Simulation summary

According to CCSD(T) at the basis limit, the insertion of SiHF into H3Si-NH2 has an E$_{bind}$ of the complex of 76.58 kJ/mol, an insertion activation energy ΔE‡ of -19.36 kJ/mol and a net energy change from reactants to products of -211.27 kJ/mol. At the CCSD(T) at the basis limit level, the AlCl insertion step at the H$_3$Si–NH$_2$ bond shows an E$_{bind}$ of the complex of 32.84 kJ/mol, an insertion activation energy ΔE‡ of 62.34 kJ/mol and a net energy change from reactants to products of -118.51 kJ/mol. According to CCSD(T) (Psi4, basis: cc-pV(T+d)Z), the AlH insertion step at the H$_3$Si–NHSiH$_3$ bond has an E$_{bind}$ of the complex of 35.25 kJ/mol. According to CCSD(T) at the basis limit, the σ-bond insertion of Al(OH) into FH$_2$Si–F has an E$_{bind}$ of the complex of 10.28 kJ/mol, an insertion activation energy ΔE‡ of 74.93 kJ/mol and a net energy change from reactants to products of -87.96 kJ/mol.